First-principles data

Al₆Se₅S (space group P3m1), 2 GPa
functional: r²SCAN+D3(BJ)
electron effective mass: 0.42 m_e

PbNiC₂O₆ (space group R-3m), 2.5 GPa
functional: LAK
remark: doubtful
electron effective mass: 1.84 m_e

NaSrGeNbO6 (space group F-43m)
functional: DFT-r2SCAN
electron effective mass: 1.17 m_e

Cs₂ZnSi (space group Cmcm), (001) in-plane biaxial strain of -3%
functional: BEEF-vdW
remark: doubtful: the result may have an error that comes from the set-up or the analysis
electron effective mass: 0.31 m_e

CaAl₂S₄ (space group I4/m)
functional: DFT-r2SCAN
electron effective mass: 0.38 m_e

C₂HCl₅ (space group Pnma), 1.5 GPa
functional: DFT (LDA)
electron effective mass: 2.35 m_e

ordered Mg₀.₂₅Cd₀.₇₅Se (space group R3m)
functional: DFT-PBEsol
electron effective mass: 0.08 m_e

BiNbO₄ (space group I4₁/a), keeping the BiVO₄ lattice
functional: DFT-PBEsol
electron effective mass: 0.98 m_e